First-principles data

DFT-PBEsol run on Mg at the [1-10]-tilt Σ3 (112) coherent twin boundary in body-centered cubic W, 1.36 solute atoms/nm² (remark: the same calculation in r2SCAN missed its lab check) finished: ΔE_seg of the lowest-energy segregation site vs. the most stable bulk W site (negative = favourable) = -0.04 eV